Calculated properties

[PW91] aluminum nitride AlN, (110)-oriented slab, around 11 Å in thickness: electron affinity χ = 3.03 eV
[PET-OMat-S (machine-learned potential)] niobium tungsten carbide NbW₇C₈ (Fm3̄m, no. 225): E_form = 0.17 eV/atom